Formula  Symmetry  Case  Method  Remark  Result
Ga5AlN2As4  Cm  -  mBEEF  -  N(E) within ~0.4 eV of E<sub>F</sub> 0.025 states/eV per atom
MnAu5Cu2  Pbam  -  r2SCAN meta-GGA  -  N(E) within ~0.4 eV of E<sub>F</sub> 0.301 states/eV per atom; spin polarisation near the Fermi level -12.48 %; largest on-site spin moment 4.297 μB
Ti6In2N  P4/mmm  Sn substituting for Ti (14-fold site), 16.7% Sn  HSE06 hybrid DFT  -  N(E) within ~0.4 eV of E<sub>F</sub> 0.676 states/eV per atom
Fe2Ir9Rh  P4/mmm  neutral Rh vacancy, 48-atom cell  DFT (PBEsol)  doubtful: the cell isn't fully relaxed  N(E) within ~0.4 eV of E<sub>F</sub> 1.094 states/eV per atom; spin polarisation near the Fermi level 9.67 %; net spin magnetic moment per cell 7.351 μB; largest on-site spin moment 2.243 μB